DFT results

Crystal; Space group; Case; Theory; Remark; Result
amorphous phase of In-Ga-Zn-O with 1:3:2 cation stoichiometry; -; "H atom (of a hydroxyl; nearest O at 0.973 and 2.19 Å; its O has Ga at 1.86 Å (which has 4 O), In at 2.13 Å (5 O)) at interstitial H (charge +1; as a hydroxyl; nearest metals Ga at 2.3 Å, Zn at 2.7 Å, In at 2.7 Å, Ga at 2.9 Å and In at 2.9 Å)"; HSE06 on r²SCAN geometries; "such values missed their lab check, which had only other elements; a learned potential made the glass"; "²H C_Q 0.273 MHz; EFG tensor asymmetry 0.07"
Ir(111) + 15.7 Cl/nm² (adsorbed on the bare surface); -; 0.76 nm² slab cell; r²SCAN+rVV10; "a rebuilt layer, which a real surface needn't reach; from a provisional projection"; "average Cl-Ir ICOHP for added Cl bonded to 2 Ir (at least one of them more than 0.6 Å above the Cl) -2.89 eV; average Cl-Ir bond order (ICOBI) for added Cl bonded to 2 Ir (at least one of them more than 0.6 Å above the Cl) 0.41"
diamond cubic Si; Fd-3m; Cl_Si, charge +2, spin 1/2, about C2v symmetry, nucleus: Si with 3 Si at 2.33 to 2.35 Å and 1 Cl at 2.47 Å, 4.42 Å from the atom with the most spin, mean of 2 alike; hybrid DFT (HSE06); the isotropic part lacks core polarization; "eigenvalue of A(²⁹Si) closest to zero -2.50 MHz; ²⁹Si hyperfine parameter A2 (principal values ordered by magnitude) -2.54 MHz; largest-magnitude principal value of the ²⁹Si hyperfine tensor -26.5 MHz"
the reaction CH3OH* → CH2OH* + H* on Ni(111); -; -; rev-vdW-DF2; this method missed its lab check; "activation energy from the adsorbed reactant 0.81 eV; apparent activation energy relative to the gas-phase reactant 0.24 eV"